Simulation summary

GFN1-xTB (tight binding) run on In₅GaP₆ (space group P3m1, trigonal) finished: min. optical phonon freq. at Γ (imag. as negative) = 31.92 1/cm
LDA run on ordered CuSe₀.₅Te₀.₅ (space group P6̄m2, hexagonal), under uniaxial strain of -1.6% in the [0001] direction finished: min. optical phonon freq. at Γ (imag. as negative) = 94.40 1/cm
rev-vdW-DF2 run on ordered Ta₀.₅Nb₀.₅P (space group Imm2, orthorhombic), (001)-plane biaxial strain: +2% finished: min. optical phonon freq. at Γ (imag. as negative) = 147.5 1/cm
SevenNet-0 (machine-learned potential) run on ordered AlAs₀.₇₅Sb₀.₂₅ (space group R3m, rhombohedral), under 2 GPa pressure finished: min. optical phonon freq. at Γ (imag. as negative) = 44.72 1/cm
r²SCAN run on LiCuAl₂ (space group Fm3̄m, cubic), with the lattice vectors of LiPdAl₂ finished: min. optical phonon freq. at Γ (imag. as negative) = 175.6 1/cm
PBE run on K2ClBr (space group P4/mmm), at 3 GPa finished: min. optical phonon freq. at Γ (imag. as negative) = 41.78 1/cm, direction-averaged optical dielectric constant = 2.559, static refractive index n(0) averaged over directions = 1.600, birefringence (ne − no) = -0.003
PBEsol run on ordered Cd₀.₂₅Zn₀.₇₅S₀.₇₅Se₀.₂₅ (space group R3m, rhombohedral), under uniaxial strain of -0.5% in the [0001] direction finished: min. optical phonon freq. at Γ (imag. as negative) = 60.29 1/cm, direction-averaged optical dielectric constant = 6.504, static refractive index n(0) averaged over directions = 2.550
MACE-MPA-0+D3(BJ) (machine-learned potential) run on rutile SnO₂, under 8 GPa pressure finished: min. optical phonon freq. at Γ (imag. as negative) = 49.65 1/cm
EAM (force field) run on hexagonal close-packed Pd, (101̄0)-plane biaxial strain: -1% finished: min. optical phonon freq. at Γ (imag. as negative) = 84.89 1/cm
SevenNet-0 (machine-learned potential) run on TaSTe, nanosheet, isotropic in-plane strain of +4% finished: min. optical phonon freq. at Γ (imag. as negative) = 78.11 1/cm
GFN1-xTB (tight binding) run on fluorite-type NiSi₂, under 3 GPa pressure finished: min. optical phonon freq. at Γ (imag. as negative) = 191.2 1/cm
PBEsol run on cubic LaAlO3 (space group Pm-3m), -1.5% uniaxial strain along [111] finished: min. optical phonon freq. at Γ (imag. as negative) = 150.9 1/cm